## (101) surface of α-cristobalite SiO$_2$ with a single-silanol density of 4.9 nm⁻², surface O atom (bonded to H, and to Cl of the adsorbate; accepting an H bond from O, donating an H bond to O; 1.4 Å above the adsorbate-free surface's top heavy atom) beside reacted ClF3 (split into ClF2HO (with OH from the slab, with no bond to the surface) and F (on Si)), surface coverage 0.61 nm⁻²
r2SCAN+rVV10 results
remark: other products may be lower
length of the O–H bond: 0.98 Å
d(O–Cl_ads): 1.73 Å
donated H-bond length (H···O): 1.82 Å
d(H···A) of the H-bond accepted from O: 1.82 Å